DFT results

## NiPtCuAl (Pmmm), on the lattice of AgPtCuAl
hybrid DFT (HSE06) results
remark: doubtful
lowest zone-centre optic mode frequency (negative when imaginary): 90.72 cm-1